Computed values

Q: What does HISS give for an N dangling bond (backed by two Ga and one Al) with added F near the interface of Si3N4 on the polar faces of Al0.25Ga0.75N (1.1 Å into the Al0.25Ga0.75N from interface 2, the N face, (000-1), of Al0.25Ga0.75N against Si3N4) (remark: one site in one model; a metastable level in HSE06; a lower structure may be missing; a nearby site is lower; a lower state of another sort isn't counted; involves a charge at which the stack's own anions bond to each other; the carrier is trapped on other atoms nearby; the same calculation in HSE06 missed its lab check)?
A: The Fermi level position above the Al₀.₂₅Ga₀.₇₅N VBM where the stable charge state changes between +4 and +3 is 2.99 eV.